## a-In–Ga–Zn–O with cation ratio In:Ga:Zn = 4:1:1, O atom (bonded to 4 In; 3.53 Å from the defect) at an O vacancy holding one H (charge +1; as H on metal; the missing O was bonded to 4 In; nearest metals In at 2.1 Å, In at 2.2 Å, In at 2.3 Å, In at 2.8 Å and In at 3.8 Å)
r²SCAN results
remark: such values missed their lab check; a learned potential made the glass
NQCC C_Q for ¹⁷O: -3.05 MHz
quadrupole asymmetry parameter η: 0.65

## amorphous InGaZnO4, reaction In-O + NH3 → In-NH2 + H-O of one molecule with one In-O bond, lowest found in a search over such bonds
PBE0-D3(BJ) on r²SCAN+rVV10 geometries results
remark: the same calculation in r2SCAN+rVV10 missed its lab check on reaction energies; a learned potential made the glass; the search is unsure in glasses with a metal; the attacked bond doesn't fully break; includes a lasting rearrangement of the glass
product-state energy with the free molecule plus empty glass as the zero of energy (negative = more stable): -0.15 eV

## amorphous GeS2, reaction S-S + HBr → S-Br + H-S of one molecule with one S-S bond, at one 2.05 Å bond picked for a low transition state, with the attacked S bonded to 1 S and 1 Ge, and the leaving S to 1 S and 1 Ge at an angle of 101° to the bond
transition-state theory on r²SCAN+rVV10 results
remark: not checked against measurements; a learned potential made the glass; other bonds change too; the highest of 2 saddles; no tunnelling or back reaction
log₁₀ A (pre-exponential factor A in s⁻¹, with zero-point correction, 900 °C): 13.1

## clean (111) surface of copper, C atom (bonded to 3 H and C; one of 6 alike) of intact adsorbed 2,2,6,6-tetramethyl-3,5-heptanedione (enol), surface coverage 0.67 nm⁻²
r²SCAN ΔSCF on r²SCAN+rVV10 geometries results
remark: its lab check passed, but had no case like this
binding energy of the C 1s photoemission line (zero at the Fermi level, calibrated using one measured line): 284.70 eV